Simulation summary

DFT-r2SCAN gives a neutral ruthenium-on-titanium antisite defect in tetragonal SnIrRuTi (space group I-4m2) (32-site supercell, all Δμ = 0 relative to the elemental phases) a defect formation energy of 2.76 eV.

r2SCAN+rVV10 gives a neutral lithium interstitial in monoclinic MnAt₂ (space group C2/m) (supercell size: 36 atoms, chemical potential limit: At-rich) a defect formation energy of -0.05 eV.

BLYP predicts that a neutral sodium-site vacancy in tetragonal NbNaKOF₅ (space group P4/nmm) (36-site supercell, all Δμ = 0 relative to the elemental phases) (remark: doubtful: it includes the strain energy of another functional's geometry) has a defect formation energy of 6.63 eV.

mBEEF predicts that a neutral tin-site vacancy in rhombohedral SnPbLa₂O₆ (space group R3) (40-site supercell, all Δμ = 0 relative to the elemental phases) (remark: doubtful: it includes the strain energy of another functional's geometry) has a defect formation energy of 5.30 eV.

MS-B86bl gives a neutral hydrogen interstitial in trigonal Ga₃NPAs (space group P3m1) (48-site supercell, all Δμ = 0 relative to the elemental phases) (remark: doubtful: it includes the strain energy of another functional's geometry) a defect formation energy of -0.07 eV.

DFT-PBEsol predicts that a neutral titanium-on-palladium antisite defect in cubic PbPdTi (space group F-43m) (24-site supercell, all Δμ = 0 relative to the elemental phases) has a defect formation energy of 3.07 eV.

DFT-r2SCAN gives a neutral Rh vacancy in ScRhNi2B (space group P4/mmm) (30-atom cell, from the pure elements) a defect formation energy of -0.01 eV.

DFT-PBEsol gives a neutral indium-site vacancy (site 1 of 3) in rhombohedral Ga₂In₃N₅ (space group R3m) (30-site supercell, all Δμ = 0 relative to the elemental phases) a defect formation energy of 6.21 eV.

DFT-r2SCAN predicts that a neutral selenium-site vacancy (site 2 of 3) in a sheet of HfSeTe (27-site supercell, all Δμ = 0 relative to the elemental phases) has a defect formation energy of 3.87 eV.

AM05 predicts that a neutral gold-site vacancy in orthorhombic In₄AuIrSr₂ (space group Amm2) (32-site supercell, all Δμ = 0 relative to the elemental phases) (remark: doubtful: it includes the strain energy of another functional's geometry) has a defect formation energy of 1.59 eV.

DFT-PBEsol gives a neutral gold-on-nickel antisite defect in tetragonal AuNiCa₂N (space group P4/mmm) (30-site supercell, all Δμ = 0 relative to the elemental phases) a defect formation energy of 1.06 eV.

DFT (LDA) gives a neutral Sb vacancy in SrAu4Sb (space group F-43m) (24-atom cell, from the pure elements) (remark: doubtful: it includes the strain energy of another functional's geometry) a defect formation energy of 1.36 eV.

DFT-PBEsol predicts that a neutral zirconium-on-bismuth antisite defect in trigonal Bi₂TiZr₆ (space group P31m) (27-site supercell, all Δμ = 0 relative to the elemental phases) has a defect formation energy of 2.30 eV.

DFT-HSE06 gives a neutral vanadium-site vacancy (14-fold site) in rhombohedral W₅V₈ (space group R-3m) (supercell size: 52 atoms, chemical potential limit: V-rich) (remark: doubtful: it includes the strain energy of another functional's geometry) a defect formation energy of 3.17 eV.

DFT-PBEsol gives a neutral Nb vacancy (site 1 of 3) in TaNb3C2 (space group Pmn21) (24-atom cell, from the pure elements) a defect formation energy of 5.09 eV.

rev-vdW-DF2 predicts that a neutral germanium-site vacancy (4-fold site) in tetragonal Rh₄La₂Ge₃Si (space group P-4m2) (40-site supercell, all Δμ = 0 relative to the elemental phases) (remark: doubtful: it includes the strain energy of another functional's geometry) has a defect formation energy of 0.89 eV.

DFT-PBEsol gives a neutral Cu-on-Ni antisite in NiCu2 (space group P-3m1) (27-atom cell, Cu-rich) a defect formation energy of 0.04 eV.

DFT-r2SCAN predicts that a neutral Ag vacancy in YAgSnTe3 (space group P21/m) (24-atom cell, from the pure elements) has a defect formation energy of 0.75 eV.

MACE-MPA-0 (machine-learned potential) gives a neutral plutonium-site vacancy in hexagonal PuSi₂ (space group P6/mmm) (supercell size: 36 atoms, chemical potential limit: Pu-rich) (remark: not the ground state) a defect formation energy of 3.30 eV.

DFT (LDA) predicts that a neutral calcium-on-aluminum antisite defect in monoclinic Al₄Mg₈Ca (space group C2/m) (26-site supercell, all Δμ = 0 relative to the elemental phases) (remark: doubtful: it includes the strain energy of another functional's geometry) has a defect formation energy of 0.51 eV.

MACE-MPA-0 (machine-learned potential) predicts that a neutral yttrium-site vacancy (13-fold site) in hexagonal NiY₈ (space group P-62m) (supercell size: 27 atoms, chemical potential limit: Ni-rich) has a defect formation energy of 1.46 eV.

DFT-HSE06 gives a neutral hafnium-site vacancy in hexagonal ZrHfN₂ (space group P-6m2) (48-site supercell, all Δμ = 0 relative to the elemental phases) (remark: doubtful: it includes the strain energy of another functional's geometry) a defect formation energy of 4.09 eV.

SCAN+rVV10 gives a neutral fluorine interstitial in trigonal BiHgRbBr₆ (space group P312) (27-site supercell, all Δμ = 0 relative to the elemental phases) (remark: doubtful: it includes the strain energy of another functional's geometry) a defect formation energy of -1.49 eV.

DFT-r2SCAN predicts that a neutral aluminum-site vacancy (site 7 of 8) in orthorhombic Al₁₂MoW₂Ti (space group Pmm2) (32-site supercell, all Δμ = 0 relative to the elemental phases) has a defect formation energy of 1.18 eV.

r2SCAN+rVV10 gives a neutral Ni interstitial in NiSe2V2O10 (space group P-1) (30-atom cell, from the pure elements) a defect formation energy of 0.34 eV.

DFT-PBEsol predicts that a neutral F vacancy in CaAuF4 (space group I4/mcm) (24-atom cell, from the pure elements) has a defect formation energy of 2.27 eV.

DFT-r2SCAN predicts that a neutral Pd-on-Mg antisite (8-fold site) in Mg3ZrPd4 (space group P4/mmm) (32-atom cell, from the pure elements) has a defect formation energy of 0.99 eV.

DFT-r2SCAN predicts that the neutral oxygen self-interstitial in orthorhombic Nb₂BaNaO₆ (space group Cmmm) (30-site supercell, all Δμ = 0 relative to the elemental phases) has a defect formation energy of -1.20 eV.

DFT-r2SCAN predicts that a neutral niobium-on-aluminum antisite defect in tetragonal Al₂Co₉Nb (space group P4/mmm) (48-site supercell, all Δμ = 0 relative to the elemental phases) (remark: doubtful: it includes the strain energy of another functional's geometry) has a defect formation energy of 0.99 eV.

DFT-PBEsol gives a neutral bromine-site vacancy (5-fold site) in tetragonal ZrRb₂Br₆ (space group I4/m) (36-site supercell, all Δμ = 0 relative to the elemental phases) a defect formation energy of 3.00 eV.

PET-OMat-S (machine-learned potential) predicts that a neutral zirconium-on-magnesium antisite defect in tetragonal Zr₅Mg₄ (space group I4/mmm) (supercell size: 27 atoms, chemical potential limit: Zr-rich) has a defect formation energy of 0.08 eV.

DFT-r2SCAN gives a neutral selenium-on-sulfur antisite defect (next to 3 Sn) in trigonal Sn₂TaS₂Se₄ (space group P3m1) (36-site supercell, all Δμ = 0 relative to the elemental phases) (remark: doubtful: it includes the strain energy of another functional's geometry) a defect formation energy of 0.19 eV.